Computed values

| Formula | Symmetry | Theory | Result |
|---|---|---|---|
| Sr11P6O2 | Ibam | DFT-r2SCAN | mass density 3.69 g/cm^3; E_compound − E_competing phases 48 meV per atom; E_coh per atom 4.00 eV/atom |
| MgHf2TiN4 | P4/mmm | OFR2 | mass density 9.42 g/cm^3; total DOS at the Fermi energy 0.21 per eV per atom |
| BiCu2SbSe2S2 | Pmn21 | r2SCAN+D4 | mass density 6.24 g/cm^3; E_compound − E_competing phases 40 meV per atom |
| Ta2BC | Cmcm | DFT-r2SCAN | mass density 14.11 g/cm^3; E_compound − E_competing phases 46 meV per atom; E_coh per atom 8.17 eV/atom; total DOS at the Fermi energy 0.32 per eV per atom |
| V8O7 | Fm-3m | DFT-r2SCAN | mass density 5.66 g/cm^3; E_compound − E_competing phases 61 meV per atom; E_coh per atom 5.86 eV/atom |
| Ba2SrTeO6 | R-3 | r2SCAN+rVV10 | mass density 6.19 g/cm^3; E_compound − E_competing phases -45 meV per atom; E_coh per atom 5.23 eV/atom |
| LuZrN2 | Pmma | DFT-PBEsol | mass density 9.92 g/cm^3; E_compound − E_competing phases 24 meV per atom; total DOS at the Fermi energy 0.21 per eV per atom |
| Co6AlGe | P4/mmm | DFT-r2SCAN | mass density 8.32 g/cm^3; E_compound − E_competing phases 27 meV per atom; E_coh per atom 4.61 eV/atom; total DOS at the Fermi energy 0.39 per eV per atom |
| MgHfN2 | I41/amd | DFT-r2SCAN | mass density 8.59 g/cm^3; E_coh per atom 6.09 eV/atom |
| Zn6Sc5N9 | P-3m1 | DFT-r2SCAN | mass density 5.41 g/cm^3; E_compound − E_competing phases 10 meV per atom; E_coh per atom 4.69 eV/atom |
| pyrochlore Ca2Ta2O7 | - | DFT-r2SCAN | mass density 6.48 g/cm^3; E_compound − E_competing phases 14 meV per atom; E_coh per atom 6.92 eV/atom |
| TiSi2N4 | P-3m1 | DFT-r2SCAN | mass density 3.64 g/cm^3; E_compound − E_competing phases 101 meV per atom; E_coh per atom 6.06 eV/atom |
| BaAg2SiTe4 | I-42m | DFT-r2SCAN | mass density 5.72 g/cm^3; E_compound − E_competing phases 8 meV per atom; E_coh per atom 3.32 eV/atom |
| SnWO4 | P213 | DFT-r2SCAN | mass density 6.11 g/cm^3; E_compound − E_competing phases 28 meV per atom; E_coh per atom 5.76 eV/atom |
| Ba2Pd3 | Cmce | DFT-r2SCAN | mass density 7.75 g/cm^3; E_compound − E_competing phases -2 meV per atom; E_coh per atom 3.90 eV/atom; total DOS at the Fermi energy 0.22 per eV per atom |
| MgTi4Ni5Pd10 | P4/m | DFT-r2SCAN | mass density 9.51 g/cm^3; E_compound − E_competing phases 42 meV per atom; E_coh per atom 4.77 eV/atom; total DOS at the Fermi energy 0.35 per eV per atom |
| Sc6GeC2Se3 | C2/m | DFT-r2SCAN | mass density 4.67 g/cm^3; E_compound − E_competing phases 63 meV per atom; E_coh per atom 5.58 eV/atom; total DOS at the Fermi energy 0.10 per eV per atom |
| Sc2Zr2Tl2C3 | P-3m1 | DFT-r2SCAN | mass density 7.81 g/cm^3; E_compound − E_competing phases 2 meV per atom; E_coh per atom 5.89 eV/atom; total DOS at the Fermi energy 0.16 per eV per atom |
| NaTlF4 | P3 | r2SCAN+rVV10 | mass density 7.16 g/cm^3; E_compound − E_competing phases -19 meV per atom; E_coh per atom 3.59 eV/atom |
| Si33C31 | Pm | DFT-r2SCAN | mass density 3.18 g/cm^3; E_compound − E_competing phases 64 meV per atom; E_coh per atom 6.32 eV/atom |
| Sc3Ti2Ge3 | P63/mcm | DFT-PBEsol | mass density 5.25 g/cm^3; E_compound − E_competing phases 3 meV per atom; total DOS at the Fermi energy 0.90 per eV per atom |
| Zr7Sn2N6 | R-3m | DFT-r2SCAN | mass density 7.46 g/cm^3; E_coh per atom 6.60 eV/atom; total DOS at the Fermi energy 0.158 per eV per atom |
| Cr2Al3SiC | Fd-3m | DFT-PBEsol | mass density 4.23 g/cm^3; E_compound − E_competing phases 496 meV per atom; total DOS at the Fermi energy 0.58 per eV per atom |
| Fe11O17 | C2/c | r2SCAN+U | mass density 5.19 g/cm^3; E_compound − E_competing phases 34 meV per atom |
| In2GaAlO6 | Cm | DFT-r2SCAN | mass density 5.81 g/cm^3; E_compound − E_competing phases 23 meV per atom; E_coh per atom 5.08 eV/atom |
| Ca3La2Th4Sb9 | Immm | DFT-r2SCAN | mass density 6.70 g/cm^3; E_coh per atom 4.66 eV/atom; total DOS at the Fermi energy 0.20 per eV per atom |
| Yb3IrC4 | C2/m | r2SCAN+rVV10 | mass density 10.46 g/cm^3; E_compound − E_competing phases 28 meV per atom; E_coh per atom 6.04 eV/atom; total DOS at the Fermi energy 0.53 per eV per atom |
| RbLiBa2Th4CO3F12 | Cmmm | r2SCAN+rVV10 | mass density 7.21 g/cm^3; E_compound − E_competing phases -10 meV per atom; E_coh per atom 6.33 eV/atom |
| Ti2ZnN | C2/m | DFT-r2SCAN | mass density 5.62 g/cm^3; E_coh per atom 5.03 eV/atom; total DOS at the Fermi energy 0.392 per eV per atom |
| Ag2CuSbS4 | I-42m | DFT-r2SCAN | mass density 4.91 g/cm^3; E_compound − E_competing phases 33 meV per atom; E_coh per atom 3.20 eV/atom |
| CdBeSe2 | I-42d | r2SCAN+rVV10 | mass density 5.28 g/cm^3; E_compound − E_competing phases 22 meV per atom; E_coh per atom 3.46 eV/atom |
| Tl5Cu4Sc10S20 | P2/m | r2SCAN+rVV10 | mass density 4.76 g/cm^3; E_compound − E_competing phases 20 meV per atom; E_coh per atom 4.95 eV/atom; total DOS at the Fermi energy 0.17 per eV per atom |